Calculated properties

Task: estimate the r2SCAN result for Sr3RhC4 (C2/m).
Answer: Re ε$_r$ at 633 nm wavelength 5.8 and Im(ε) at 633 nm 5.1